First-principles data

Within r2SCAN+rVV10, GeB$_{4}$Se$_{4}$ (1 1 0) (I-4, #82) is found to have a VBM depth below vacuum of 5.30 eV. Within DFT (r2SCAN), a (0 0 1)-oriented surface of YDS (Y$_{2}$Si$_{2}$O$_{7}$) (P2$_{1}$/m, #11) is found to have a VBM depth below vacuum of 7.52 eV. SbOCl$_{2}$ (0 1 0) (Cm, #8) was studied in r2SCAN+rVV10, where its VBM depth below vacuum equals 6.79 eV. Within DFT (r2SCAN), the (100) surface of Hf11Zr7N24 (Amm2) is found to have a VBM depth below vacuum of 5.16 eV. The (001) surface of InSbS3 (P21/m) was studied in r2SCAN+rVV10, where its VBM depth below vacuum equals 6.13 eV. Within DFT (r2SCAN), IrPtP$_{4}$ (1 0 0) (P2$_{1}$/c, #14) is found to have a VBM depth below vacuum of 5.47 eV. ordered Sn$_{0.25}$Ge$_{0.75}$O$_{2}$ (0 1 0) (Immm, #71) was studied in DFT (r2SCAN), where its VBM depth below vacuum equals 7.70 eV. Ca$_{2}$OCl$_{2}$ (0 1 0) (Ibam, #72) was studied in DFT (r2SCAN), where its VBM depth below vacuum equals 5.73 eV. The (0001) surface of Tl2MgTe2 (R-3m) was studied in r2SCAN+rVV10, where its VBM depth below vacuum equals 3.43 eV. Within DFT (r2SCAN), Ag$_{3}$Au$_{3}$Ge$_{4}$Si$_{6}$P$_{12}$ (11-20) (R3m, #160) is found to have a VBM depth below vacuum of 5.05 eV. MoB$_{2}$O$_{6}$ (1 0 0) (C2, #5) was studied in DFT (r2SCAN), where its VBM depth below vacuum equals 8.02 eV. Ba$_{3}$Zr$_{2}$O$_{7}$ (0 0 1) (I4/mmm, #139) was studied in DFT (r2SCAN), where its VBM depth below vacuum equals 4.04 eV. Within r2SCAN+U, Cs$_{2}$Ni$_{2}$W$_{3}$O$_{12}$ (1 0 0) (P2$_{1}$3, #198) is found to have a VBM depth below vacuum of 6.37 eV. The (11-20) surface of CuPt-ordered GaAlAs2 (R3m) was studied in DFT (r2SCAN), where its VBM depth below vacuum equals 5.39 eV. Within DFT (r2SCAN), the (112) surface of CsBa2SiO4F (I4/mcm) is found to have a VBM depth below vacuum of 3.20 eV. Within DFT (r2SCAN), 15R-zinc(II) sulfide (11-20) is found to have a VBM depth below vacuum of 6.39 eV. As measured, ZnS (phase not stated) has an ionisation energy of 7.5 eV (photothreshold). Within DFT (r2SCAN), Pb$_{6}$SiO$_{8}$ (10-10) (P31c, #159) is found to have a VBM depth below vacuum of 5.26 eV. A (20-21)-oriented surface of calcium metavanadate (CaV$_{2}$O$_{6}$) (P-3, #147) was studied in DFT (r2SCAN), where its VBM depth below vacuum equals 7.62 eV. A (01-12)-oriented surface of aluminum molybdate (Al$_{2}$Mo$_{3}$O$_{12}$) (R-3, #148) was studied in DFT (r2SCAN), where its VBM depth below vacuum equals 8.53 eV. NaGa$_{3}$(N$_{3}$)N$_{3}$ (0 1 0) (Pmn2$_{1}$, #31) was studied in DFT (r2SCAN), where its VBM depth below vacuum equals 5.31 eV. Within DFT (r2SCAN), a (1 0 0)-oriented surface of stishovite (silicon dioxide) is found to have a VBM depth below vacuum of 8.93 eV. Measurements on SiO2 (amorphous) find an ionisation energy of 9.4 eV. Within DFT (r2SCAN), CoFe$_{4}$Te$_{4}$ (1 1 0) (Pmm2, #25) is found to have a VBM depth below vacuum of 5.07 eV. Within r2SCAN+rVV10, CsMoOBr$_{2}$F$_{3}$ (0 0 1) (C2/m, #12) is found to have a VBM depth below vacuum of 7.74 eV. Within DFT (r2SCAN), the (010) surface of ZnBe2O3 (Cmc21) is found to have a VBM depth below vacuum of 6.75 eV.